Computed values

* ZnO (P63mc) with Hf on 2.08% of the Zn sites (8.8×10²⁰ cm⁻³), periodic array of neutral dopants, at the undoped r2SCAN lattice, no spin-orbit coupling: HSE06 on r2SCAN geometries (remark: not checked against measurements) VBM energy of the doped crystal relative to the pristine VBM, after alignment at the host cores -0.024 eV, remaining spectral weight at the top of the valence band 87 %, fraction of the valence band edge state on hafnium 0.1 %, CBM shift upon doping, with host-core alignment -0.213 eV, retained spectral weight at the conduction band minimum (CBM) 99 %, CBM weight on Hf 1.2 %
* Sn-doped ZnO (P63mc, 2.08% of Zn sites substituted, 8.8×10²⁰ cm⁻³), periodic neutral impurities, r2SCAN lattice of the undoped host, spin-orbit coupling neglected: r2SCAN (remark: not checked against measurements) VBM energy of the doped crystal relative to the pristine VBM, after alignment at the host cores -0.012 eV, remaining spectral weight at the top of the valence band 95 %, fraction of the valence band edge state on tin 0.0 %
* Si3Ge (P-4m2) with In on 2.08% of the Si sites (7.5×10²⁰ cm⁻³), ordered alloy, periodic array of neutral dopants, site beside 2 Si and 2 Ge, at the undoped r2SCAN lattice, site symmetry mm2, no spin-orbit coupling: LAK on r2SCAN geometries (remark: not checked against measurements; another form is close in energy, and other methods may prefer it) VBM energy of the doped crystal relative to the pristine VBM, after alignment at the host cores 0.174 eV, remaining spectral weight at the top of the valence band 88 %, fraction of the valence band edge state on indium 6.1 %, CBM shift upon doping, with host-core alignment 0.042 eV, retained spectral weight at the conduction band minimum (CBM) 96 %, CBM weight on In 1.1 %
* Al-doped ZnO (P63mc, 1.39% of Zn sites substituted, 5.9×10²⁰ cm⁻³), periodic neutral impurities, r2SCAN lattice of the undoped host, spin-orbit coupling neglected: LAK on r2SCAN geometries (remark: not checked against measurements) VBM energy of the doped crystal relative to the pristine VBM, after alignment at the host cores -0.028 eV, remaining spectral weight at the top of the valence band 96 %, fraction of the valence band edge state on aluminum 0.0 %, CBM shift upon doping, with host-core alignment -0.023 eV, retained spectral weight at the conduction band minimum (CBM) 100 %, CBM weight on Al 0.5 %
* ZnO (hexagonal, P63mc) with 2.78% Nb occupancy on the Zn site (1.2×10²¹ cm⁻³), periodic array of neutral dopants, at the undoped r2SCAN lattice, site symmetry m, no spin-orbit coupling: r2SCAN (remark: not checked against measurements; another form is close in energy, and other methods may prefer it; dopant states pin the Fermi level, so the carrier count is an estimate) VBM energy of the doped crystal relative to the pristine VBM, after alignment at the host cores -0.022 eV, remaining spectral weight at the top of the valence band 85 %, fraction of the valence band edge state on niobium 0.1 %, VB edge exchange splitting (minority spin minus majority spin) 0.003 eV, CBM shift upon doping, with host-core alignment -0.019 eV, retained spectral weight at the conduction band minimum (CBM) 97 %
* β-Ga2O3 (C2/m) with F on 2.78% of the O sites (1.6×10²¹ cm⁻³), periodic array of neutral dopants, site beside 3 Ga (1 of them tetrahedral), at the undoped r2SCAN lattice, site symmetry m, no spin-orbit coupling: r2SCAN (remark: not checked against measurements; another form is close in energy, and other methods may prefer it) VBM energy of the doped crystal relative to the pristine VBM, after alignment at the host cores -0.048 eV, remaining spectral weight at the top of the valence band 93 %, fraction of the valence band edge state on fluorine 0.1 %, CBM shift upon doping, with host-core alignment -0.138 eV, retained spectral weight at the conduction band minimum (CBM) 99 %, CBM weight on F 0.8 %
* R3m InGaZnO4 with Sn substituted for 6.25% of the Zn atoms (7.7×10²⁰ cm⁻³), crystalline, Ga and Zn in distinct layers, ordered neutral dopants, lattice constants fixed at pristine r2SCAN values, SOC neglected: TASK on r2SCAN geometries (remark: not checked against measurements; its carriers just fill a band of the ordered array, and might be free in a random alloy) VBM energy of the doped crystal relative to the pristine VBM, after alignment at the host cores -0.067 eV, remaining spectral weight at the top of the valence band 89 %, fraction of the valence band edge state on tin 0.1 %, CBM shift upon doping, with host-core alignment -0.242 eV, retained spectral weight at the conduction band minimum (CBM) 93 %, CBM weight on Sn 5.2 %
* bulk InP (F-43m) in which Mg substitutes for 6.25% of the In (N_Mg = 1.2×10²¹ cm⁻³), periodic doping, neutral charge state, lattice vectors held at pristine r2SCAN+rVV10 values, SOC off: r2SCAN (remark: not checked against measurements) VBM energy of the doped crystal relative to the pristine VBM, after alignment at the host cores 0.050 eV, remaining spectral weight at the top of the valence band 99 %, fraction of the valence band edge state on magnesium 0.5 %, CBM shift upon doping, with host-core alignment 0.166 eV, retained spectral weight at the conduction band minimum (CBM) 97 %, CBM weight on Mg 0.5 %
* Sn-doped 3C-SiC (F-43m, 7.6×10²⁰ cm⁻³, 1.56% of C sites substituted), periodic neutral impurities, r2SCAN lattice of the undoped host, spin-orbit coupling neglected: HSE06 on r2SCAN geometries (remark: not checked against measurements) VBM energy of the doped crystal relative to the pristine VBM, after alignment at the host cores -0.138 eV, remaining spectral weight at the top of the valence band 83 %, fraction of the valence band edge state on tin 1.4 %, CBM shift upon doping, with host-core alignment -0.022 eV, retained spectral weight at the conduction band minimum (CBM) 97 %, CBM weight on Sn 2.0 %
* 2H-WS2 (P63/mmc) containing 2.3×10²¹ cm⁻³ substitutional Br_S defects (6.25% of S sites), layered bulk, periodic dopants (q = 0), undoped r2SCAN+rVV10 cell, w/o SOC: r2SCAN on r2SCAN+rVV10 geometries (remark: not checked against measurements) VBM energy of the doped crystal relative to the pristine VBM, after alignment at the host cores -0.054 eV, remaining spectral weight at the top of the valence band 97 %, fraction of the valence band edge state on bromine 0.4 %, CBM shift upon doping, with host-core alignment -0.252 eV, retained spectral weight at the conduction band minimum (CBM) 83 %, CBM weight on Br 5.0 %
* As-doped 3C-SiC (F-43m, 4.5×10²⁰ cm⁻³, 0.926% of Si sites substituted), periodic neutral impurities, r2SCAN lattice of the undoped host, spin-orbit coupling neglected: LAK on r2SCAN geometries (remark: not checked against measurements) VBM energy of the doped crystal relative to the pristine VBM, after alignment at the host cores -0.015 eV, remaining spectral weight at the top of the valence band 99 %, fraction of the valence band edge state on arsenic 0.1 %, CBM shift upon doping, with host-core alignment -0.034 eV, retained spectral weight at the conduction band minimum (CBM) 100 %, CBM weight on As 1.4 %
* heavily bromine-doped β-Ga2O3 (C2/m) with dopants occupying 2.78% of the oxygen sites (1.6×10²¹ atoms/cm³), periodic array of neutral dopants, site beside 3 Ga (1 of them tetrahedral), at the undoped r2SCAN lattice, no spin-orbit coupling: TASK on r2SCAN geometries (remark: not checked against measurements; forms that distort the whole host were lower) VBM energy of the doped crystal relative to the pristine VBM, after alignment at the host cores 0.079 eV, remaining spectral weight at the top of the valence band 80 %, fraction of the valence band edge state on bromine 12 %, CBM shift upon doping, with host-core alignment -0.063 eV, retained spectral weight at the conduction band minimum (CBM) 95 %, CBM weight on Br 1.1 %
* ZnO (hexagonal, P63mc) with 2.78% Ge occupancy on the Zn site (1.2×10²¹ cm⁻³), periodic neutral impurities, r2SCAN lattice of the undoped host, spin-orbit coupling neglected: LAK on r2SCAN geometries (remark: not checked against measurements) VBM energy of the doped crystal relative to the pristine VBM, after alignment at the host cores -0.018 eV, remaining spectral weight at the top of the valence band 86 %, fraction of the valence band edge state on germanium 0.0 %, CBM shift upon doping, with host-core alignment -0.196 eV, retained spectral weight at the conduction band minimum (CBM) 95 %, CBM weight on Ge 3.9 %
* Si (Fd-3m) with Ga on 1.85% of the Si sites (9.2×10²⁰ cm⁻³), periodic array of neutral dopants, at the undoped r2SCAN lattice, no spin-orbit coupling: TASK on r2SCAN geometries (remark: not checked against measurements) VBM energy of the doped crystal relative to the pristine VBM, after alignment at the host cores 0.183 eV, remaining spectral weight at the top of the valence band 91 %, fraction of the valence band edge state on gallium 7.6 %, CBM shift upon doping, with host-core alignment 0.074 eV, retained spectral weight at the conduction band minimum (CBM) 99 %, CBM weight on Ga 1.6 %
* 4H polytype of SiC (P6₃mc) with aluminum substituted for 6.25% of its carbon atoms (3.0×10²¹ dopants per cm³), periodic supercell, dopant charge state q = 0, h site next to 4 Si, undoped r2SCAN cell parameters, site point group 3m, SOC not included: TASK on r2SCAN geometries (remark: not checked against measurements; another form is close in energy, and other methods may prefer it) VBM energy of the doped crystal relative to the pristine VBM, after alignment at the host cores -0.278 eV, remaining spectral weight at the top of the valence band 70 %, fraction of the valence band edge state on aluminum 0.3 %, VB edge exchange splitting (minority spin minus majority spin) 0.008 eV
* GaN (hexagonal, P63mc) with 2.78% O occupancy on the N site (1.2×10²¹ cm⁻³), periodic neutral impurities, r2SCAN lattice of the undoped host, spin-orbit coupling neglected: LAK on r2SCAN geometries (remark: not checked against measurements) VBM energy of the doped crystal relative to the pristine VBM, after alignment at the host cores -0.053 eV, remaining spectral weight at the top of the valence band 95 %, fraction of the valence band edge state on oxygen 0.4 %, CBM shift upon doping, with host-core alignment -0.196 eV, retained spectral weight at the conduction band minimum (CBM) 96 %, CBM weight on O 2.3 %
* sulfur-doped InP (F-43m) with a dopant concentration of 6.1×10²⁰ atoms/cm³ (3.12% of the phosphorus replaced), periodic doping, neutral charge state, lattice vectors held at pristine r2SCAN+rVV10 values, SOC off: r2SCAN (remark: not checked against measurements) VBM energy of the doped crystal relative to the pristine VBM, after alignment at the host cores -0.065 eV, remaining spectral weight at the top of the valence band 98 %, fraction of the valence band edge state on sulfur 1.2 %, CBM shift upon doping, with host-core alignment -0.115 eV, retained spectral weight at the conduction band minimum (CBM) 96 %, CBM weight on S 2.0 %
* 2H-phase MoS2 (P63/mmc) with 2% Ta-for-Mo substitution (dopant concentration 3.7×10²⁰ cm⁻³), layered bulk, periodic dopants (q = 0), undoped r2SCAN+rVV10 cell, w/o SOC: LAK on r2SCAN+rVV10 geometries (remark: not checked against measurements) VBM energy of the doped crystal relative to the pristine VBM, after alignment at the host cores 0.045 eV, remaining spectral weight at the top of the valence band 97 %, fraction of the valence band edge state on tantalum 1.5 %, CBM shift upon doping, with host-core alignment 0.018 eV, retained spectral weight at the conduction band minimum (CBM) 98 %, CBM weight on Ta 0.2 %
* Fd-3m Si with [In_Si] = 1.5×10²¹ cm⁻³ (3.12% of lattice sites), periodic neutral impurities, r2SCAN lattice of the undoped host, spin-orbit coupling neglected: TASK on r2SCAN geometries (remark: not checked against measurements) VBM energy of the doped crystal relative to the pristine VBM, after alignment at the host cores 0.328 eV, remaining spectral weight at the top of the valence band 83 %, fraction of the valence band edge state on indium 11 %, CBM shift upon doping, with host-core alignment 0.113 eV, retained spectral weight at the conduction band minimum (CBM) 96 %, CBM weight on In 3.3 %
* heavily tantalum-doped β-Ga2O3 (C2/m) with dopants occupying 8.33% of the gallium sites (3.2×10²¹ atoms/cm³), neutral dopant in a periodic supercell, site coordinated by 6 O, undoped r2SCAN lattice parameters, without SOC: LAK on r2SCAN geometries (remark: not checked against measurements; dopant states pin the Fermi level, so the carrier count is an estimate) VBM energy of the doped crystal relative to the pristine VBM, after alignment at the host cores -0.150 eV, remaining spectral weight at the top of the valence band 93 %, fraction of the valence band edge state on tantalum 0.2 %, VB edge exchange splitting (minority spin minus majority spin) 0.007 eV, CBM shift upon doping, with host-core alignment 0.043 eV, retained spectral weight at the conduction band minimum (CBM) 69 %
* 3C-SiC (F-43m) with As on 6.25% of the Si sites (3.0×10²¹ cm⁻³), periodic array of neutral dopants, at the undoped r2SCAN lattice, no spin-orbit coupling: HSE06 on r2SCAN geometries (remark: not checked against measurements) VBM energy of the doped crystal relative to the pristine VBM, after alignment at the host cores -0.103 eV, remaining spectral weight at the top of the valence band 99 %, fraction of the valence band edge state on arsenic 1.4 %, CBM shift upon doping, with host-core alignment -0.177 eV, retained spectral weight at the conduction band minimum (CBM) 99 %, CBM weight on As 6.4 %
* ZnO (P63mc) with Sb on 1.39% of the Zn sites (5.9×10²⁰ cm⁻³), periodic array of neutral dopants, at the undoped r2SCAN lattice, site symmetry 3m, no spin-orbit coupling: LAK on r2SCAN geometries (remark: not checked against measurements; another form is close in energy, and other methods may prefer it) VBM energy of the doped crystal relative to the pristine VBM, after alignment at the host cores -0.008 eV, remaining spectral weight at the top of the valence band 96 %, fraction of the valence band edge state on antimony 0.0 %, CBM shift upon doping, with host-core alignment 0.295 eV, retained spectral weight at the conduction band minimum (CBM) 72 %, CBM weight on Sb 9.0 %
* B-substituted 3C-SiC (F-43m) at a doping level of 3.0×10²¹ atoms/cm³ (6.25% of Si lattice positions), periodic neutral impurities, r2SCAN lattice of the undoped host, spin-orbit coupling neglected: LAK on r2SCAN geometries (remark: not checked against measurements) VBM energy of the doped crystal relative to the pristine VBM, after alignment at the host cores 0.258 eV, remaining spectral weight at the top of the valence band 97 %, fraction of the valence band edge state on boron 2.4 %, CBM shift upon doping, with host-core alignment 0.253 eV, retained spectral weight at the conduction band minimum (CBM) 99 %, CBM weight on B 1.0 %
* Fd-3m Si with [N_Si] = 1.5×10²¹ cm⁻³ (3.12% of lattice sites), without spin-orbit coupling, r2SCAN cell size and shape kept as before doping, periodically spaced neutral dopants, local point group 3m: r2SCAN (remark: not checked against measurements; another form is close in energy, and other methods may prefer it) VBM energy of the doped crystal relative to the pristine VBM, after alignment at the host cores -0.065 eV, remaining spectral weight at the top of the valence band 79 %, fraction of the valence band edge state on nitrogen 3.6 %, VB edge exchange splitting (minority spin minus majority spin) -0.025 eV, CBM shift upon doping, with host-core alignment -0.001 eV, retained spectral weight at the conduction band minimum (CBM) 55 %
* oxygen-doped InP (F-43m) with a dopant concentration of 7.3×10²⁰ atoms/cm³ (3.7% of the phosphorus replaced), periodic doping, neutral charge state, lattice vectors held at pristine r2SCAN+rVV10 values, SOC off: r2SCAN (remark: not checked against measurements; its carriers are neither clearly free nor bound) VBM energy of the doped crystal relative to the pristine VBM, after alignment at the host cores -0.057 eV, remaining spectral weight at the top of the valence band 93 %, fraction of the valence band edge state on oxygen 0.8 %
* aluminum-doped 4H-SiC (P6_3mc) with [Al_Si] = 3.8×10²⁰ cm⁻³ (0.781% of that sublattice), periodic supercell, dopant charge state q = 0, h site next to 4 C, undoped r2SCAN cell parameters, site point group 3m, SOC not included: LAK on r2SCAN geometries (remark: not checked against measurements; another form is close in energy, and other methods may prefer it) VBM energy of the doped crystal relative to the pristine VBM, after alignment at the host cores 0.061 eV, remaining spectral weight at the top of the valence band 82 %, fraction of the valence band edge state on aluminum 1.5 %, CBM shift upon doping, with host-core alignment 0.017 eV, retained spectral weight at the conduction band minimum (CBM) 99 %, CBM weight on Al 0.2 %
* β-Ga2O3 (C2/m) with Hf on 2.5% of the Ga sites (9.5×10²⁰ cm⁻³), periodic array of neutral dopants, site beside 6 O, at the undoped r2SCAN lattice, no spin-orbit coupling: HSE06 on r2SCAN geometries (remark: not checked against measurements) VBM energy of the doped crystal relative to the pristine VBM, after alignment at the host cores -0.038 eV, remaining spectral weight at the top of the valence band 96 %, fraction of the valence band edge state on hafnium 0.0 %, CBM shift upon doping, with host-core alignment -0.069 eV, retained spectral weight at the conduction band minimum (CBM) 99 %, CBM weight on Hf 0.7 %
* 4H-SiC (P63mc) with As on 1.56% of the Si sites (7.6×10²⁰ cm⁻³), periodic array of neutral dopants, site beside 4 C (quasi-cubic), at the undoped r2SCAN lattice, site symmetry 3m, no spin-orbit coupling: TASK on r2SCAN geometries (remark: not checked against measurements; another form is close in energy, and other methods may prefer it) VBM energy of the doped crystal relative to the pristine VBM, after alignment at the host cores -0.024 eV, remaining spectral weight at the top of the valence band 99 %, fraction of the valence band edge state on arsenic 0.2 %, CBM shift upon doping, with host-core alignment -0.068 eV, retained spectral weight at the conduction band minimum (CBM) 93 %, CBM weight on As 3.3 %
* nitrogen-doped 4H-SiC (P6_3mc) with [N_Si] = 7.6×10²⁰ cm⁻³ (1.56% of that sublattice), charge-neutral periodic doping, quasicubic site bonded to 4 carbon atoms, cell fixed to the undoped r2SCAN lattice, dopant site symmetry m, no spin-orbit interaction: TASK on r2SCAN geometries (remark: not checked against measurements; another form is close in energy, and other methods may prefer it) VBM energy of the doped crystal relative to the pristine VBM, after alignment at the host cores 0.106 eV, remaining spectral weight at the top of the valence band 76 %, fraction of the valence band edge state on nitrogen 2.7 %, VB edge exchange splitting (minority spin minus majority spin) 0.089 eV, CBM shift upon doping, with host-core alignment 0.008 eV, retained spectral weight at the conduction band minimum (CBM) 86 %
* In2O3 (Ia-3) with Sb on 3.12% of the In sites (9.5×10²⁰ cm⁻³), periodic array of neutral dopants, site beside 6 O, at the undoped r2SCAN lattice, site symmetry -3, no spin-orbit coupling: r2SCAN (remark: not checked against measurements; another form is close in energy, and other methods may prefer it) VBM energy of the doped crystal relative to the pristine VBM, after alignment at the host cores -0.062 eV, remaining spectral weight at the top of the valence band 93 %, fraction of the valence band edge state on antimony 0.1 %, CBM shift upon doping, with host-core alignment -0.221 eV, retained spectral weight at the conduction band minimum (CBM) 94 %, CBM weight on Sb 4.5 %
* Si3Ge:Bi (P-4m2, [Bi] = 7.5×10²⁰ cm⁻³, 2.08% of Si sites), ordered alloy, periodic array of neutral dopants, site beside 2 Si and 2 Ge, at the undoped r2SCAN lattice, site symmetry mm2, no spin-orbit coupling: LAK on r2SCAN geometries (remark: not checked against measurements; another form is close in energy, and other methods may prefer it) VBM energy of the doped crystal relative to the pristine VBM, after alignment at the host cores -0.024 eV, remaining spectral weight at the top of the valence band 98 %, fraction of the valence band edge state on bismuth 2.9 %, CBM shift upon doping, with host-core alignment -0.036 eV, retained spectral weight at the conduction band minimum (CBM) 98 %, CBM weight on Bi 1.9 %